Calculated properties

Calculations on gaseous ReOF5 (name: pentafluorooxorhenium) with G0W0@ωB97X-D3(BJ)//ωB97X-D3(BJ) (remark: not checked against measurements) yield a binding energy of occupied level 7 counted down from the HOMO, degenerate levels counted once of 19.0 eV, a binding energy of occupied level 8 counted down from the HOMO, degenerate levels counted once of 19.5 eV, a binding energy of occupied level 9 counted down from the HOMO, degenerate levels counted once of 20.0 eV, a binding energy of occupied level 10 counted down from the HOMO, degenerate levels counted once of 31.6 eV, a binding energy of occupied level 11 counted down from the HOMO, degenerate levels counted once of 36.6 eV and a binding energy of occupied level 12 counted down from the HOMO, degenerate levels counted once of 37.8 eV.
Calculations on the band of the Si-O stretch of OH bonded to Si (mixed with the motion of the slab's own bonds; bend of OH bonded to Si; 5 modes per cell) at the reacting site before the step O-Hf(C5H5)(OH)2* + H2O → O-Hf(OH)3* + CpH (earlier: HfCp(NMe2)3 binds at O-H and loses NMe2 as HNMe2, then H2O replaces the grafted group's NMe2 with OH, releasing HNMe2 (twice)) on hydroxylated (101) face of α-cristobalite SiO2 with 4.9 OH nm⁻² present as single silanols (1.6 nm² supercell) with rev-vdW-DF2 (remark: such values missed their lab check in r2SCAN+rVV10) yield a harmonic vibrational frequency (intensity-weighted average) of 906 cm⁻¹.
Calculations on the recoil ejection of F from the surface of initially clean Al(110) with 8.9 F atoms added per nm² (F knocked outward at 0° to the surface normal, no atom higher, 1 F-Al bond to the substrate, 0.90 nm² supercell at 0 K) with r2SCAN molecular dynamics (remark: not checked against measurements) yield an estimated kinetic energy remaining in the outward motion of F once free of the surface, given a recoil of 8.492 eV of 0.18 eV and an estimated kinetic energy remaining in the outward motion of F once free of the surface, given a recoil of 10.26 eV of 2.34 eV.
Calculations on the O atom (of those within 4 Å) whose 1s level changes most at an O vacancy (charge 0) in amorphous gallium zinc oxide with an atomic Ga:Zn ratio of 1:2 with LAK ΔSCF on r2SCAN geometries (remark: not checked against measurements; a learned potential made the glass; some sites include a lasting rearrangement of the glass) yield a site-averaged O 1s CLS (28 sites, site BE minus mean O BE in the defect-free film) of -0.23 eV, a minimum ΔE_B(O 1s) over 28 sites, referenced to the mean for O in the defect-free film of -0.96 eV, an E_b(O 1s, highest of 28 sites) − E_b(O 1s, defect-free film mean) of 1.10 eV, a site-to-site variation (1σ) in the O 1s core-level shift across 28 sites of 0.56 eV, an average O 1s binding energy of the 6 sites bonded to 2 Ga and 1 Zn minus the average for O in the defect-free film of 0.15 eV and an average O 1s binding energy of the 5 sites bonded to 1 Ga and 2 Zn minus the average for O in the defect-free film of -0.44 eV.